1. FeNiB (Amm2), +1.5% uniaxial strain along [001]: MACE-MPA-0 (machine-learned potential) strain energy per atom 2.127 meV per atom, uniaxial stress (tension positive) 4.977 GPa
2. zincblende GaN, under uniaxial strain of -1.5% in the [111] direction: PET-MAD-S 1.6 (machine-learned potential) strain energy per atom 2.999 meV per atom, uniaxial stress (tension positive) -5.650 GPa
3. matlockite-type SrFCl (P4/nmm), +2.4% biaxial (001) strain at constant perpendicular cell length: PBEsol strain energy per atom 7.020 meV per atom, ⟨σ∥⟩ (tension positive) 2.573 GPa
4. SiGe (P-3m1), -1.2% biaxial strain in the (0001) plane: PET-OMat-S (machine-learned potential) strain energy per atom 3.501 meV per atom, ⟨σ∥⟩ (tension positive) -2.154 GPa
5. ordered Sn0.375Si0.625 (Cmm2), under uniaxial strain of +2% in the [100] direction: SCAN strain energy per atom 3.345 meV per atom, uniaxial stress (tension positive) 2.188 GPa
6. TiGdGe (I4/mmm), biaxially strained by -2% in the (001) plane: PET-OMat-S (machine-learned potential) strain energy per atom 7.264 meV per atom, ⟨σ∥⟩ (tension positive) -2.583 GPa
7. ordered Sn0.375Ge0.0625Si0.5625 (R3m), under uniaxial strain of -1% in the [11-20] direction: GFN1-xTB (tight binding) strain energy per atom 0.163 meV per atom, uniaxial stress (tension positive) -0.364 GPa
8. ordered Mg0.75Zn0.25O (Pm-3m), under +1.2% shear between [001] and [110]: PBE+D3(BJ) strain energy per atom 0.497 meV per atom, shearing stress (τ) 1.417 GPa
9. ordered Sn0.5Si0.5O2 (Pc), under uniaxial strain of +1% in the [010] direction: PBEsol strain energy per atom 0.011 meV per atom, uniaxial stress (tension positive) 0.231 GPa
10. SnCl4 (P2/c), biaxially strained by +2.4% in the (001) plane: SevenNet-l3i5+D3(BJ) (machine-learned potential) strain energy per atom 1.951 meV per atom, ⟨σ∥⟩ (tension positive) 0.444 GPa
11. ZrPbO3 (P4mm), biaxially strained by +3.6% in the (100) plane: PBE strain energy per atom 20.38 meV per atom, ⟨σ∥⟩ (tension positive) 5.314 GPa
12. AlInO3 (R32), under uniaxial strain of +2.25% in the [0001] direction: PBEsol strain energy per atom 3.844 meV per atom, uniaxial stress (tension positive) 5.388 GPa
13. NbFe3Li3O8 (R-3m), under uniaxial strain of -0.75% in the [0001] direction: PET-OMat-S (machine-learned potential) strain energy per atom 0.215 meV per atom, uniaxial stress (tension positive) -0.887 GPa
14. ordered Ga0.75Al0.25N (P-43m), under uniaxial strain of +0.5% in the [111] direction: GFN1-xTB (tight binding) strain energy per atom 0.167 meV per atom, uniaxial stress (tension positive) 0.834 GPa
15. WTaSe2Te2 (P3m1), +3% biaxial (0001) strain at constant perpendicular cell length: rev-vdW-DF2 (remark: doubtful) strain energy per atom 21.42 meV per atom
16. CdHgSeTe (R3m), +0.5% uniaxial strain along [0001]: PBEsol strain energy per atom 0.113 meV per atom, uniaxial stress (tension positive) 0.275 GPa
17. Ge5SiN8 (I-4), -3% biaxial strain in the (100) plane: PET-OMAD-S+D3(BJ) (machine-learned potential) strain energy per atom 13.78 meV per atom, ⟨σ∥⟩ (tension positive) -6.466 GPa
18. O3-NaRhO2 (R-3m), -0.75% biaxial strain in the (0001) plane: PBEsol strain energy per atom 1.286 meV per atom, ⟨σ∥⟩ (tension positive) -2.327 GPa
19. 4H-SiC, biaxially strained by -3% in the (0001) plane: PET-OMAD-S+D3(BJ) (machine-learned potential) strain energy per atom 35.59 meV per atom, ⟨σ∥⟩ (tension positive) -19.65 GPa
20. VW3CN3 (P3m1), +2.25% shear strain between [11-20] and [1-100]: PET-MAD-S 1.6 (machine-learned potential) strain energy per atom 2.386 meV per atom, shearing stress (τ) 3.677 GPa
21. orthorhombic NiGe (Pnma), -2.25% uniaxial strain along [100], other dimensions held: PET-OMat-S (machine-learned potential) strain energy per atom 4.465 meV per atom, uniaxial stress (tension positive) -4.776 GPa
22. ordered Ta0.5Nb0.5P2 (Cm), under uniaxial strain of +3.6% in the [100] direction: WC strain energy per atom 21.25 meV per atom, uniaxial stress (tension positive) 11.56 GPa
23. WSeTe (P63mc), -2.25% biaxial strain in the (0001) plane: r2SCAN+D3(BJ)-ATM strain energy per atom 14.84 meV per atom, ⟨σ∥⟩ (tension positive) -4.740 GPa
24. brannerite-type ZnV2O6 (C2/m), -0.8% biaxial strain in the (001) plane: PBEsol strain energy per atom 0.902 meV per atom, ⟨σ∥⟩ (tension positive) -1.578 GPa